DFT results

hexagonal lanthanum oxide, N(O)-V(La) associate, S = 1/2 center of charge -3 and roughly C1 symmetry, on the O site coordinated by 6 La at 2.73 Å on average by PBEsol on HSE06 geometries => integrated spin density summed over all La sites 0.06 electrons, integrated spin density summed over all N sites 0.84 electrons, integrated spin density summed over all O sites 0.10 electrons
monoclinic ZrO2 (space group P21/c), La on Zr's site next to Sc on Zr's site, charge -1, spin 1/2, about C1 symmetry by r2SCAN on HSE06 geometries (remark: this charge is never the stable one) => integrated spin density summed over all La sites 0.02 electrons, integrated spin density summed over all O sites 1.01 electrons, integrated spin density summed over all Sc sites -0.01 electrons, integrated spin density summed over all Zr sites -0.02 electrons